rev-vdW-DF2//r2SCAN+rVV10 predicts that SiH2Cl2 adsorbed on fluorinated wurtzite ZnO(10-10), with 11.9 F per nm² (coverage 0.75 per nm², intact) (remark: not checked against measurements; the surface is metastable, as it has a lower form; at best metastable, as a reacted form is lower in r2SCAN+rVV10) has an adsorption energy (negative if bound) of -0.38 eV.
r2SCAN gives a Zn atom (bonded to 4 O; 2.66 Å from the defect) at an O vacancy (charge +2; the missing O was bonded to 1 In and 2 Ga; nearest metals Ga at 2.0 Å, In at 2.1 Å, Ga at 2.3 Å, Zn at 2.7 Å and In at 3.4 Å) in amorphous phase of In-Ga-Zn-O with 3:1:1 cation stoichiometry (remark: such values missed their lab check; a learned potential made the glass) a quadrupole coupling C_Q of ⁶⁷Zn of -15.1 MHz and a field-gradient asymmetry η of 0.65.